{"formula": "Si(100)-(2×1), with one OH and one H on each dimer, and every OH on the same side of the row", "case": "band of the bend of OH bonded to Si (3 modes per cell) at the reacting site before the step O-H* + HfCl4 → O-HfCl3* + HCl, 1.2 nm² cell", "xc": "DFT-PBEsol", "remark": "not checked against measurements", "integrated IR absorption intensity per cell, polarised along the surface normal [km/mol]": 83}
{"formula": "α-cristobalite SiO2(101) with 4.9 Si-H per nm²", "case": "band of the bend of SiH bonded to three O (mixed with the motion of the slab's own bonds; 16 modes per cell), in-plane cell area of 1.6 nm²", "xc": "DFT-PBEsol", "remark": "not checked against measurements; rough, from few k-points", "in-plane IR intensity per cell (x + y) [km/mol]": 4100}